First-principles data

We ran r2SCAN on Ta2W2O11 (C2) and found that its cohesion energy calculated with SO coupling is 6.66 eV/atom.
When TaNbCu2Al2 (Amm2) is calculated with r2SCAN, the average Ta Bader charge is 0.42 e, the average Nb Bader charge is 0.66 e, the average Cu Bader charge is -1.20 e and the average Al Bader charge is 0.74 e.
We ran r²SCAN shifted to the HSE06 gap on α-potassium carbonate and found that its long-wavelength refractive index is 1.51, its high-frequency relative permittivity is 2.29, its refractive index at a wavelength of 589 nm is 1.52, its Δn(λ → ∞) is 0.107, its birefringence Δn at 589 nm is 0.113 and its constringence is 66. As measured, K2CO3 (monoclinic) has a refractive index of 1.426 (at 589 nm, lower of two listed indices).
We ran r²SCAN+U on Ba2AcMoO6 (P21/c) and found that its energy above the hull (EAH) is 51 meV/atom, its ρ is 6.95 g cm⁻³ and its formation energy with SOC is -2.937 eV/atom.
When Hf6CoAl2 (P-62m) is calculated with r2SCAN, the Vzz(Co) is 10.0 ×10²¹ V/m², the cobalt electric field gradient (EFG) asymmetry parameter is 0.00, the Co quadrupolar coupling constant CQ (absolute value) is 102 MHz, the highest zero-field quadrupole resonance frequency of the Co nuclei is 21.8 MHz, the Vzz(Al) is 2.98 ×10²¹ V/m² and the aluminum electric field gradient (EFG) asymmetry parameter is 0.00.
We ran r2SCAN on NaLaBe2H8 (P-3) and found that its m* of holes parallel to the (001) plane is 1.2 m0 and its c-axis hole mass mh,c is 7.9 m0.
When Pb2MnPuO6 (C2/m) is calculated with r²SCAN+U, the heat of formation is -2.12 eV/atom.
When Y8C3O (R-3m) is calculated with r²SCAN+rVV10, the elastic constant C11 is 168 GPa, the elastic constant C12 is 47.4 GPa, the elastic constant C13 is 25.5 GPa, the elastic constant C33 is 142 GPa, the elastic constant C44 is 22.5 GPa and the elastic constant C14 is 5.6 GPa.
We ran HSE06 on Cs3Zn2PaO6 (P-3m1) and found that its computed band-gap energy is 3.61 eV.
When Nb6VZn (I4/mmm) is calculated with r2SCAN, the average volume of niobium atoms by Bader partitioning is 17.8 Å^3, the average volume of vanadium atoms by Bader partitioning is 14.1 Å^3 and the average volume of zinc atoms by Bader partitioning is 16.3 Å^3.
When Hf3Cu4Sn4 (I-42m) is calculated with r2SCAN, the heat of formation is -0.24 eV/atom.
We ran r²SCAN+rVV10 on protactinium tetrabromide (I41/amd) and found that its magnetization M is 0.00 μB/atom.